Simulation summary

| crystal | space group | system | method | remark | result |
|---|---|---|---|---|---|
| Hf0.5Zr0.5O2 (orthorhombic, (100) orientation) on Al2O3 (amorphous) | - | O atom (bonded to 2 Hf at 2.07 to 2.15 Å and 1 Zr at 2.10 Å; 2.1 Å into the orthorhombic Hf0.5Zr0.5O2 from the interface) in a stack | HSE06 ΔSCF | atoms' shifts narrowly missed their lab check; one small model of the interface; the alloy is an ordered stand-in | O 1s binding energy shift with respect to the average peak position within the orthorhombic Hf0.5Zr0.5O2 -0.29 eV |
| amorphous SiO2 with a surface Si-CH3 density of 4.1 nm⁻² | - | O atom (in a molecule with no bond to the surface; bonded to C and Si; one of 4 alike) of intact adsorbed Si(OEt)4, areal coverage of 0.69 per square nanometer | r2SCAN ΔSCF on r2SCAN+rVV10 geometries | not checked against measurements; one small patch, and a learned potential made the glass | binding-energy shift ΔEb of the O 1s photoelectron line from that of O bound to C and Si in gaseous tetraethyl orthosilicate (TEOS) -0.80 eV; initial-state part of the O 1s shift (relative to O bonded to C and Si in gaseous Si(OEt)4) -0.06 eV; final-state (screening) part of the O 1s shift (relative to O bonded to C and Si in gaseous Si(OEt)4) -0.74 eV |
| ordered Hf0.5Zr0.5O2 | Pc | (Si_Hf–O_i) defect complex, polar orthorhombic phase, Hf and Zr in alternate (001) planes, charge -2, on the O site with 2 Hf at 2.04 to 2.13 Å and 1 Zr at 2.17 Å and the O site with 2 Zr at 2.03 to 2.16 Å and 1 Hf at 2.13 Å, atom: O with 1 Si at 1.66 Å, 1 Hf at 2.18 Å and 1 Zr at 2.24 Å, part of the defect | r2SCAN ΔSCF | such values missed their lab check | O 1s core-level shift with respect to the site-averaged pristine bulk value -0.14 eV; initial-state contribution to the O 1s core-level shift relative to the average over O sites in the perfect crystal -0.55 eV; core-hole screening component of the O 1s XPS chemical shift with respect to the mean over oxygen sites in the defect-free crystal 0.41 eV |
| amorphous HfO2 on monolayer MoS2 | - | O atom (bonded to 5 Hf at 2.10 to 2.71 Å; 4.4 Å from the defect's centre; 4.7 Å into the amorphous HfO2 from the interface) at an O vacancy (charge +2; 2.1 Å into the amorphous HfO2 from the interface) in a stack | r2SCAN ΔSCF on HSE06+D3(BJ) geometries | atoms' shifts narrowly missed their lab check; one small model of the interface | ΔBE(O 1s) vs. the interior mean of defect-free amorphous HfO2 0.14 eV |
| a-In–Ga–Zn–O with cation ratio In:Ga:Zn = 1:1:2 | - | O atom (of a hydroxyl; neighbours Ga at 1.87 Å (which has 4 O), Zn at 1.93 Å (4 O); H at 1.012 Å; 1.01 Å from the defect) at interstitial H (charge +1; as a hydroxyl; nearest metals Zn at 2.3 Å, Ga at 2.4 Å, Ga at 2.7 Å, Zn at 2.9 Å and Zn at 3.1 Å) | HSE06 ΔSCF on r2SCAN geometries | a learned potential made the glass; includes a lasting rearrangement of the glass; without the cell's charged background, about 0.2 eV higher per unit of positive charge | O 1s core-level binding energy shift relative to the O average in the defect-free film 1.47 eV |
| HfO2 (monoclinic, (001) orientation) on SiO2 (amorphous) | - | O atom (bonded to 4 Hf at 2.12 to 2.63 Å; 2.6 Å from the defect's centre; 2.6 Å into the monoclinic HfO2 from the interface) at an O vacancy (charge -1; spin moment 1 μB; 1.5 Å into the monoclinic HfO2 from the interface) in a stack | r2SCAN ΔSCF on HSE06 geometries | atoms' shifts narrowly missed their lab check; one small model of the interface; the mean of any spin-split line | XPS binding-energy shift of O 1s from the same atom's defect-free value -0.32 eV |
| non-crystalline InGaZnO4 | - | O atom (of those within 4 Å) whose 1s level changes most at an O vacancy holding one H (charge +1) | r2SCAN ΔSCF | not checked against measurements; a learned potential made the glass; without the cell's charged background, about 0.2 eV higher per unit of positive charge; some sites aren't minima in HSE06; some sites include a lasting rearrangement of the glass | mean core-level binding-energy shift ΔEB of O 1s (3 sites bonded to 1 In and 3 Zn, zero at the O average of the defect-free film) 0.12 eV |
| amorphous HfO2 on an amorphous In3GaZn2O8 substrate | - | O atom (bonded to 1 H at 0.97 Å, 2 Hf at 2.17 to 2.27 Å and 1 Zn at 2.22 Å; bonded to the added H; 1.2 Å into the amorphous HfO2 from the interface) at an O vacancy with added H (charge +1; 0.4 Å into the amorphous HfO2 from the interface) in a stack | HSE06 ΔSCF | atoms' shifts narrowly missed their lab check; one small model of the interface; atoms move off their sites; the passivant doesn't stay bonded at the defect; includes this model's interface dipole | ΔBE(O 1s) vs. the interior mean of defect-free amorphous In3GaZn2O8 1.29 eV |